G0W0 with spin-orbit coupling run on trigonal F7 Tl1 W1 in P3, No. 143 finished: calculated electronic band gap = 7.03 eV
HSE06 hybrid DFT run on monoclinic Hg1 Se4 Ti1 Tl2 in P2/m, No. 10 finished: calculated electronic band gap = 0.00 eV
r2SCAN meta-GGA run on rhombohedral Ba1 C2 O6 Ra1 in R3m, No. 160 finished: calculated electronic band gap = 4.96 eV
HSE06 hybrid DFT run on TlCd2GaTe4 in I-42m finished: calculated electronic band gap = 0.50 eV